DFT results

We ran SevenNet-l3i5 (machine-learned potential) on PdAu5 [#155] and found that its min. optical phonon freq. at Γ (imag. as negative) is 38.58 cm⁻¹.
We ran optB88-vdW on alpha-SnSe [Pnma] (+4.5% shear strain between [010] and [100]) and found that its min. optical phonon freq. at Γ (imag. as negative) is 27.51 cm⁻¹.